HSE06 with spin-orbit coupling where it matters, over all directions predicts that AgO2Sm in R-3m, rhombohedral (remark: without spin-orbit coupling) has an electron band mass of 0.61 m₀.
HSE06 with spin-orbit coupling where it matters, over all directions predicts that Ba2SrUO6 in R-3 (remark: or more) has an electron band mass of 50.00 m₀.
r2SCAN+rVV10 gives SrCa2Sc6O12 in P-3 an electron band mass of 1.00 m₀.
r2SCAN+rVV10 predicts that O8Ta2Zn3 in C2/c, monoclinic has an electron band mass of 0.82 m₀.